Simulation summary

Cd<sub>3</sub>Se<sub>3</sub>TeZn [No. 6], -1.6% biaxial strain in the (010) plane / HSE06 hybrid DFT (remark: without LO-TO splitting) / maximum zone-center phonon frequency (no LO-TO splitting) 213 cm-1
CdSeTeZn [No. 24] / r2SCAN meta-GGA (remark: without LO-TO splitting) / maximum zone-center phonon frequency (no LO-TO splitting) 194 cm-1